When Mg₅NiAu₆ (Immm, No. 71) is calculated with r²SCAN, the DOS at the Fermi level (SOC included) is 0.35 per eV per atom.
We ran r²SCAN on Sr₂Pt₄Si₂As (I4̄m2, No. 119) and found that its DOS at the Fermi level (SOC included) is 0.32 per eV per atom.
When Mn3RuIr12 (P4/mmm) is calculated with r²SCAN, the DOS at the Fermi level (SOC included) is 0.81 per eV per atom and the E_coh with spin-orbit coupling is 5.98 eV atom⁻¹.
When ScPt₂Ga (Cmcm, No. 63) is calculated with r²SCAN, the DOS at the Fermi level (SOC included) is 0.48 per eV per atom.
When AcCoC₂ (Amm2, No. 38) is calculated with r²SCAN, the DOS at the Fermi level (SOC included) is 0.30 per eV per atom.
When Y₈Ge₃AsTe₃ (R3̄m, No. 166) is calculated with r2SCAN+rVV10, the DOS at the Fermi level (SOC included) is 0.29 per eV per atom.
We ran r²SCAN on FeIr2 (I4/mmm) and found that its DOS at the Fermi level (SOC included) is 0.81 per eV per atom and its E_coh with spin-orbit coupling is 5.87 eV atom⁻¹.
We ran r2SCAN+rVV10 on BaAu₂SnSb (I4̄m2, No. 119) and found that its DOS at the Fermi level (SOC included) is 0.37 per eV per atom.